Computed values

| Crystal | Symmetry | Method | Density [g/cm³] | Mean distance to the nearest neighbour [Å] | Lattice constant a [Å] | Lattice constant c [Å] | Mean distance from Rh to its nearest neighbour [Å] | Mean distance from Pd to its nearest neighbour [Å] |
|---|---|---|---|---|---|---|---|---|
| PdRh3Ni4As2P2 | I4mm | DFT (PBEsol) | 9.563 | 2.285 | 4.996 | 11.99 | 2.281 | 2.375 |